First-principles data

formula & symmetry & case & functional & isotropic ¹⁷O hyperfine coupling a [MHz] & axial ¹⁷O hyperfine coupling b (A∥ = a + 2b) [MHz] & quadrupole coupling eQVzz/h of ¹⁷O [MHz] & net spin on the atom (in its Voronoi cell) [electrons] \\
\hline
MgO & Fm-3m & F on O's site next to N on O's site, charge +1, spin 1/2, about C2 symmetry, nucleus: O with 6 Mg at 2.09 to 2.12 Å, 2.97 Å from the atom with the most spin, mean of 2 alike & DD-PBE0 on HSE06 geometries & -7.01 & -4.36 & -0.36 & 0.023 \\